DFT-PBEsol predicts that a neutral hafnium vacancy in HfFePtAl (F-43m) (32-atom supercell, referenced to the pure elements) has an E_form of 3.2 eV. DFT-r2SCAN predicts that the CrIr3 (3 1 1) surface (Pm-3m) (5.7 Å thick layer) has a surface energy of 3.2 J/m². DFT-HSE06 gives the CdGeO3 (0 0 1) surface (C2/c) (10.5 Å thick layer) a conduction band minimum below the vacuum level of 4.5 eV. DFT-PBEsol predicts that neutral silicon on the copper site (next to 6 Cu and 6 Si) in Cu3Si2 (R-3m) (supercell of 35 atoms) has a mean density of states in a window of roughly ±0.4 eV centred on EF of 0.277 states/eV per atom. SCAN+rVV10 gives SrAu3In3 (Pmmn) (remark: doubtful) a mean density of states in a window of roughly ±0.4 eV centred on EF of 0.361 states/eV per atom. SCAN predicts that a lead substitutional on tantalum in C15 TaV2 (Fd-3m) (1-in-8 replacement) (remark: doubtful: it includes the strain energy of another functional's geometry) has a substitution energy E_sub of 1.2 eV. r2SCAN+SOC predicts that Rb2LiRhBr6 (P-3m1) has an electron band mass of 1.18 mₑ. DFT-r2SCAN gives Ag substituting for Ni in L10 NiPt (P4/mmm) (6.25% Ag) a cell length a of 2.717 Å, a lattice parameter c of 3.608 Å, an average of the 12 shortest interatomic distances from the doping site of 2.722 Å and a ΔV/V (per-atom volumes) of 1.563 %. DFT-HSE06 gives the (010) surface of La2Se3 (P21/m) (10.6 Å film) a mean distance to the closest neighbouring atom of 2.892 Å, a vertical distance between the film's topmost and bottommost nuclei of 11.75 Å and a minimum interatomic distance of 2.756 Å. DFT-PBEsol predicts that GaAl4PSb4 (Imm2) has a hole effective mass (harmonic mean over directions) of 0.303 mₑ, a polycrystalline shear modulus in the Voigt-Reuss-Hill approximation of 31.60 GPa, a Hill-averaged Young's modulus of 80.08 GPa, a polycrystalline Poisson's ratio ν (Hill average) of 0.267 and a Vickers hardness HV from an empirical formula of 4.772 GPa. MS1 predicts that the (010) surface of InGaAl3As5 (Cm) (8.1 Å film) has a conduction band minimum below the vacuum level of 4.0 eV. PBEsol+D3(BJ) predicts that the (100) surface of Na2TlPO4 (I-42m) (8.4 Å film) (remark: doubtful: it includes the strain energy of another functional's geometry) has a surface energy of 0.9 J/m². DFT (LDA) predicts that a neutral chlorine vacancy in NaSnF2Cl (P21/m) (supercell of 30 atoms) has a total magnetization of the cell of 1.002 Bohr magnetons and a highest spin moment of any atom of 0.289 Bohr magnetons. DFT-HSE06 gives the MgGaNO (1 0 0) surface (Pca21) (14.0 Å thick layer) a calculated VBM–CBM gap of 2.9 eV. WC gives AuAl (P4/nmm) an atomic volume of 17 Å3/atom. r2SCANh predicts that a neutral indium vacancy (site 2 of 2) in In2Ga5PAs6 (R3m) (supercell of 42 atoms) has a calculated energy gap between occupied and unoccupied states of 0.000 eV and a highest spin moment of any atom of 0.396 Bohr magnetons. DFT-HSE06 predicts that neutral indium on the hafnium site (13-fold site) in Hf6PdIn2 (P-62m) (supercell of 27 atoms) has a mean density of states in a window of roughly ±0.4 eV centred on EF of 0.567 states/eV per atom. DFT-r2SCAN predicts that a tellurium substitutional on sulfur (site 1 of 2) in Sc4S3 (Cmmm) (1-in-12 replacement) has a mean density of states in a window of roughly ±0.4 eV centred on EF of 0.559 states/eV per atom. DFT-r2SCAN predicts that an indium substitutional on palladium in ScZr2PdCu2Al3 (Amm2) (1-in-4 replacement) has a mean density of states in a window of roughly ±0.4 eV centred on EF of 0.542 states/eV per atom. GAM gives a neutral Hf-on-Ta antisite in HfTaB4 (P6/mmm) (54-atom cell, from the pure elements) (remark: doubtful: it includes the strain energy of another functional's geometry) an E_form of -0.7 eV. DFT-PBEsol predicts that a phosphorus substitutional on nitrogen (next to 3 Ti and 3 Zr) in ZrTiV2N4 (R-3m) (doped with 12.5% phosphorus) has a mean density of states in a window of roughly ±0.4 eV centred on EF of 0.643 states/eV per atom. DFT-r2SCAN gives neutral ruthenium on the iridium site in La2RuIrP2O2 (P-4m2) (supercell of 32 atoms) a mean density of states in a window of roughly ±0.4 eV centred on EF of 0.140 states/eV per atom. DFT-r2SCAN predicts that a chlorine substitutional on oxygen (next to 4 Ba and 2 La) in Ba3LaO4 (P-1) (1-in-16 replacement) has a cell length a of 3.854 Å, a cell length b of 6.716 Å, a lattice parameter c of 6.738 Å, an average of the 6 shortest interatomic distances from the doping site of 2.951 Å and a ΔV/V (per-atom volumes) of 2.950 %. PET-OMat-S (machine-learned potential) gives Sn2SiTe3S (Cm) an atomic volume of 37 Å3/atom.